Calculated properties

At the DFT (r2SCAN) level, LaLuY2O6 in Cm (remark: doubtful: the cell and its end members may not have kept one structure) shows an energy of mixing from LaYO3 and LuYO3 in the C2/m structure of 8.273 meV/atom.